Simulation summary

vapor-phase conversion of Rh(CH2CHCH2)(CO) into RhH(CH2CHCH2)(SiHCl2)(CO) via SiH2Cl2 oxidative addition / collision theory for hard spheres 5 Å across (remark: not checked against measurements; no saddle was found, and the real rate may be far lower; may be far slower at low pressure) / log10 k_∞ at 100 °C (upper limit, k_∞ in cm³ molecule⁻¹ s⁻¹) -9.6 / log10 k_∞ at 200 °C (upper limit, k_∞ in cm³ molecule⁻¹ s⁻¹) -9.5 / log10 k_∞ at 300 °C (upper limit, k_∞ in cm³ molecule⁻¹ s⁻¹) -9.5 / log10 k_∞ at 400 °C (upper limit, k_∞ in cm³ molecule⁻¹ s⁻¹) -9.4
gas-phase dissociative electron attachment e⁻ + SiMe(OSiH3) → SiMe⁻ + SiH3O / PBE0-D3(BJ)//ωB97X-D3(BJ) (remark: not checked against measurements) / thermodynamic threshold (T = 0 K) 4.27 eV
B(NH2)2(NHB(OH)(NH2)) + H2O → B(NH2)3 + B(OH)2(NH2) (in water), in pure water, 1 M undissociated molecules, continuum solvation only / r2SCAN-D4/SMD//B3LYP-D4 (remark: checked against only a few measurements) / change in Gibbs energy on reaction at 25 °C -41.3 kJ mol⁻¹
beta-Ga2O3 in C2/m, Zn migration by the interstitial mechanism, path: the lowest for long-range travel along one line, charge +2 / PBEsol (remark: a rival form or path lies close; an unconfirmed saddle; not checked against measurements) / minimum eigenvalue of ΔP_ij = P_ij(saddle) − ⟨P_ij(ground state)⟩, averaged over orientations, P being the elastic dipole tensor (positive for expansion) -13.5 eV / ΔP_2 (ΔP_1 ≤ ΔP_2 ≤ ΔP_3), principal values of the saddle-point elastic dipole minus the orientation-averaged ground-state dipole, positive = expansive -2.5 eV / ΔP_max, largest principal elastic dipole of the transition state after subtracting the orientation-averaged ground-state dipole (positive for dilatation of the crystal) 3.9 eV
aqueous conversion of [Co(C2H7NO)(OH)(H2O)3]⁺ (octahedral, quartet, ligand bound by 1 alcohol OH and 1 amine N, protonated at coordinated alcohol O) to [Co(C2H7NO)(OH)(H2O)2]⁺ (trigonal bipyramidal, quartet, ligand bound by 1 alcohol OH and 1 amine N, protonated at coordinated alcohol O), balanced by liquid water; ligand, in any protonation state: ethanolamine / r2SCAN-D4/SMD//B3LYP-D4 with no outer waters (remark: not checked against measurements) / standard Gibbs free energy change at 25 °C 0.4 kJ mol⁻¹
Ta-segregated Mo(110)/wz-AlN(000-1) coincidence interface, N-terminated, area per solute 0.84 nm², supercell with 6:5 surface cells, rotation angle 19.5°, in-plane strains in AlN of 1.4% and -0.6% / r2SCAN (remark: this method missed its lab check; an idealized interface, with no sites tried inside the AlN; includes a transfer of charge that parted faces wouldn't have) / Rice-Wang change in work of separation per solute atom, solute on the AlN fracture surface (negative if embrittling) -3.18 eV / change in ideal work of separation per unit area on solute segregation, solute remaining on the AlN surface -0.60 J m-2
2,2,6,6-tetramethyl-3,5-heptanedione (enol) adsorbed on Si0.5Ge0.5(100)-(2×1), with one H on each dimer atom, coverage 0.41 per nm², intact / RPBE-D3//r2SCAN+rVV10 (remark: not checked against measurements; one random arrangement of the alloy; at best metastable, as a reacted form is lower in r2SCAN+rVV10) / adsorption energy (negative if bound) -0.48 eV
gaseous AlBr3(NCMe), name: (acetonitrile)tribromoaluminium / B2GP-PLYP-D3(BJ)//ωB97X-D3(BJ) (remark: not checked against measurements) / VIE 9.56 eV / adiabatic IP 9.10 eV / EA_vert 0.14 eV / adiabatic EA 1.27 eV / vertical photodetachment energy of the anion 2.87 eV
a shorted capacitor of polar (Pca21) Hf0.5Zr0.5O2 (001) between Rh(001) electrodes, 8 cation planes thick, ordered alloy, fcc Rh strained to fit the film, abrupt single-domain model, polarization counted from cubic fluorite, at the interface that the polarization points toward / r2SCAN+rVV10 (remark: not checked against measurements; the electrode is strained by up to 6.2%; an electrode reconstructed) / number of contacts per unit area between film O and electrode Rh atoms 7.6 per nm² / shortest contact distance between film O and electrode Rh atoms 2.12 Å / avg. contact length, film O to electrode Rh 2.12 Å / number of contacts per unit area between film Zr and electrode Rh atoms 15.1 per nm² / shortest contact distance between film Zr and electrode Rh atoms 2.80 Å / avg. contact length, film Zr to electrode Rh 3.04 Å
gas-phase ion-pair formation e⁻ + 1-C6H12 → CH3CH2CH2CHCHCH2⁺ + H⁻ + e⁻, parent molecule: 1-hexene / PBE0-D3(BJ)//ωB97X-D3(BJ) (remark: not checked against measurements) / thermodynamic threshold (T = 0 K) 10.08 eV
polar orthorhombic (Pca21) HfO2 with Bi on 12.5% of the cation sites and compensating vacancies on 3.12% of the O sites, stress-free, one quasi-random Hf28Bi4O62 cell, uniform polarization reversal with the polar and spacer layers swapping roles / PBEsol (remark: not checked against measurements) / switching barrier E_b 37.5 meV per formula unit / energy of the switched state relative to the initial state, with the dopant sites unchanged 23.2 meV per formula unit / P_s along c (ΔP/2) 40.8 μC cm⁻²
SiMe3(OH) adsorbed on α-cristobalite SiO2(101) with 4.9 single silanols per nm², molecular adsorbate, areal density 0.61 nm⁻² / r2SCAN+rVV10 (remark: this method missed its lab check) / adsorption energy (negative if bound) -0.93 eV
alpha-tantalum, Re on a lattice site / PBEsol (remark: this method missed its lab check) / diagonal component of the isotropic elastic dipole tensor, P_11 = P_22 = P_33 (positive for lattice expansion) -5.1 eV
clean (001) surface of C54-TiSi2, reaction HfCp2Cl2 → Hf(C5H5)2Cl* + Cl* (HfCp2Cl2 = dichlorobis(cyclopentadienyl)hafnium), 1.57 nm² supercell, gas pressure 10 Pa / transition-state theory on optB88-vdW//r2SCAN+rVV10 (remark: r2SCAN+rVV10 missed its lab check on sticking probabilities; the adsorbed molecule has a nearly broken bond; the product can fall back, so it assumes a further step that takes 1 s; the slab has a lower form; with estimated vibrations) / log10 of the net turnover frequency in s⁻¹ at 150 °C, neglecting competing reactions -5.7 / log10 of the net turnover frequency in s⁻¹ at 250 °C, neglecting competing reactions -4.6 / log10 of the net turnover frequency in s⁻¹ at 350 °C, neglecting competing reactions -3.9 / log10 of the net turnover frequency in s⁻¹ at 450 °C, neglecting competing reactions -3.4
wurtzite GaN co-doped with Zn (8.33% of cation sites) and Zr (8.33% of cation sites), (0001) film, 0% epitaxial strain, one Ga40Zn4Zr4N48 SQS supercell, single-domain state / r2SCAN (remark: the same calculation in r2SCAN+rVV10 missed its lab check) / d33,eff of a clamped film along the film normal 3.40 pm/V
non-crystalline Si2N2O, reaction Si-N + H2 → Si-H + H-N of one molecule with one Si-N bond, at one 1.77 Å bond picked for a low transition state, with the attacked Si bonded to 4 N, and the leaving N to 3 Si at angles of 120° and 132° to the bond, before the molecule comes / r2SCAN+rVV10 (remark: a learned potential made the glass) / atoms-in-molecules (AIM) charge on the Si undergoing attack 3.06 e / Bader charge q(N) of the leaving atom -2.30 e